Simulation summary

r²SCAN+U gives NaAgNpCl6 in P-31c an absolute value of the spin moment μS at the Np site (SOC included) of 2.74 Bohr magnetons and a total spin moment M_spin with spin–orbit coupling (SOC) of 2.87 μB per formula unit. r²SCAN+rVV10 predicts that Ba2MnUTe6 in I4/m has an absolute value of the spin moment μS at the Mn site (SOC included) of 4.00 Bohr magnetons, an absolute value of the spin moment μS at the U site (SOC included) of 1.65 Bohr magnetons and a total spin moment M_spin with spin–orbit coupling (SOC) of 5.14 μB per formula unit. r²SCAN+rVV10 predicts that Na2Cu2NpTe4 in P-1 has an absolute value of the spin moment μS at the Np site (SOC included) of 3.17 Bohr magnetons. r²SCAN+rVV10 predicts that Rb4CeAc3S8 in R-3m has an absolute value of the spin moment μS at the Ce site (SOC included) of 0.99 Bohr magnetons and a total spin moment M_spin with spin–orbit coupling (SOC) of 0.99 μB per formula unit. r²SCAN+rVV10 predicts that Na2U2PuSe6 in C2/m has an absolute value of the spin moment μS at the U site (SOC included) of 2.21 Bohr magnetons, an absolute value of the spin moment μS at the Pu site (SOC included) of 4.66 Bohr magnetons and a total spin moment M_spin with spin–orbit coupling (SOC) of 9.63 μB per formula unit. r²SCAN+U predicts that LiFeW2O8 in C2/c has an absolute value of the spin moment μS at the Fe site (SOC included) of 4.00 Bohr magnetons. r²SCAN+U predicts that CdIn2UCl8 in P2/m has an absolute value of the spin moment μS at the U site (SOC included) of 1.75 Bohr magnetons and a total spin moment M_spin with spin–orbit coupling (SOC) of 1.89 μB per formula unit. r²SCAN+U gives CdMoSbO6 in P42nm an absolute value of the spin moment μS at the Mo site (SOC included) of 0.54 Bohr magnetons. r2SCAN meta-GGA predicts that Y3Fe3Bi in P63/m has an absolute value of the spin moment μS at the Y site (SOC included) of 0.21 Bohr magnetons, an absolute value of the spin moment μS at the Fe site (SOC included) of 2.66 Bohr magnetons and a total spin moment M_spin with spin–orbit coupling (SOC) of 6.07 μB per formula unit. r2SCAN meta-GGA gives NiPt6Ge in Fmmm an absolute value of the spin moment μS at the Ni site (SOC included) of 0.73 Bohr magnetons, an absolute value of the spin moment μS at the Pt site (SOC included) of 0.11 Bohr magnetons and a total spin moment M_spin with spin–orbit coupling (SOC) of 1.30 μB per formula unit. r²SCAN+rVV10 predicts that RbAgPuTe3 in Cmcm has an absolute value of the spin moment μS at the Pu site (SOC included) of 4.36 Bohr magnetons. r²SCAN+rVV10 predicts that EuCuCmTe3 in Cmcm has an absolute value of the spin moment μS at the Eu site (SOC included) of 6.87 Bohr magnetons, an absolute local spin moment on curium including SOC of 6.65 Bohr magnetons and a total spin moment M_spin with spin–orbit coupling (SOC) of 6.96 μB per formula unit. r2SCAN meta-GGA predicts that BaSrCmNbO6 in P-1 has an absolute local spin moment on curium including SOC of 6.14 Bohr magnetons. r2SCAN meta-GGA predicts that V2CrIr2CuAl2 in P-4m2 has an absolute value of the spin moment μS at the V site (SOC included) of 0.84 Bohr magnetons and an absolute value of the spin moment μS at the Cr site (SOC included) of 1.58 Bohr magnetons. r²SCAN+rVV10 gives Tl2CeAcSe4 in P2/m an absolute value of the spin moment μS at the Ce site (SOC included) of 1.01 Bohr magnetons and a total spin moment M_spin with spin–orbit coupling (SOC) of 0.99 μB per formula unit. r²SCAN+U+rVV10 predicts that Mn3Sn5Cl16 in P1 has an absolute value of the spin moment μS at the Mn site (SOC included) of 4.48 Bohr magnetons. r2SCAN meta-GGA gives TaMnFe4 in F-43m an absolute value of the spin moment μS at the Ta site (SOC included) of 0.78 Bohr magnetons, an absolute value of the spin moment μS at the Mn site (SOC included) of 3.61 Bohr magnetons, an absolute value of the spin moment μS at the Fe site (SOC included) of 2.50 Bohr magnetons and a total spin moment M_spin with spin–orbit coupling (SOC) of 11.98 μB per formula unit. r²SCAN+rVV10 predicts that NpO2Br in P21/m has an absolute value of the spin moment μS at the Np site (SOC included) of 1.60 Bohr magnetons. r2SCAN meta-GGA gives Hf3VRu4 in P4/mmm an absolute value of the spin moment μS at the V site (SOC included) of 1.07 Bohr magnetons. r2SCAN meta-GGA gives VWP2 in Pmc21 an absolute value of the spin moment μS at the V site (SOC included) of 0.50 Bohr magnetons. r2SCAN meta-GGA gives Sc2InPuO8 in Cmmm an absolute value of the spin moment μS at the Pu site (SOC included) of 1.07 Bohr magnetons. r²SCAN+U predicts that CdCrPuO6 in P-31c has an absolute value of the spin moment μS at the Cr site (SOC included) of 2.27 Bohr magnetons, an absolute value of the spin moment μS at the Pu site (SOC included) of 1.44 Bohr magnetons and a total spin moment M_spin with spin–orbit coupling (SOC) of 3.93 μB per formula unit. r²SCAN+U predicts that Mg30MnSnO32 in P4/mmm has an absolute value of the spin moment μS at the Mn site (SOC included) of 4.01 Bohr magnetons. r2SCAN meta-GGA predicts that NpSeF in P-6m2 has an absolute value of the spin moment μS at the Np site (SOC included) of 3.30 Bohr magnetons.